First-principles data

Calculations on Ta2O5 (Pbam) with GGA-PBEsol (remark: doubtful: it includes the strain energy of another functional's geometry) yield an energy relative to the Pmm2 structure of 63.88 meV/atom.